DFT (r2SCAN) run on MnS [P4_2/mnm], at 10 GPa (remark: doubtful: the gap is so narrow that the bands may be inverted) finished: CBM effective mass = 0.69 mₑ
DFT (r2SCAN) run on HfAg3NaS4 [P-43m] finished: CBM effective mass = 0.33 mₑ
DFT (PBEsol) run on Cu2TiSe2Te [Imm2], +3% biaxial strain in the (001) plane (remark: doubtful: the gap is so narrow that the bands may be inverted) finished: CBM effective mass = 0.80 mₑ
r2SCAN+D3(BJ) run on C2H2N4O12 [P2_1/c], -2.4% biaxial strain in the (010) plane finished: CBM effective mass = 7.01 mₑ
HLE17 run on Bi2Si3O9 [P63/m] finished: CBM effective mass = 0.92 mₑ
DFT (r2SCAN) run on NaFeAlH6 [P312], +0.75% biaxial strain in the (0001) plane finished: CBM effective mass = 1.09 mₑ
DFT (r2SCAN) run on Ge4RuP4 [P1], -1.5% uniaxial strain along [100] finished: CBM effective mass = 0.24 mₑ
MGGAC run on C2H4N4 [Cc] (remark: doubtful) finished: CBM effective mass = 8.89 mₑ
optB88-vdW run on double perovskite NbLa2LiO6 finished: CBM effective mass = 2.02 mₑ
GFN1-xTB (tight binding) run on TiSi4C5 [R3m], -1% uniaxial strain along [1-100] finished: CBM effective mass = 1.42 mₑ
DFT (r2SCAN) run on K2LaNb5O15 [P4/mbm], -3.6% biaxial strain in the (001) plane, other dimensions held finished: CBM effective mass = 0.74 mₑ
rVV10 run on C2H8FN4O4P [Cc], -1.5% uniaxial strain along [001] (remark: doubtful: the cell isn't fully relaxed) finished: CBM effective mass = 3.31 mₑ